Computed values

Compound; Case; Method; Lowest chromium–carboxyl oxygen Wiberg bond order; Highest Cr–O(carboxyl) Wiberg bond order; Lowest Cr–O(H2O) WBI; Largest Cr–water Wiberg bond order
aqueous-phase [Cr(C2O4)(H2O)4]+; "octahedral, quartet, ligand bound by 2 carboxyl O; ligand, in any protonation state: oxalate"; ωB97M-V/SMD//B3LYP-D4 with no outer waters; 0.48; 0.49; 0.30; 0.33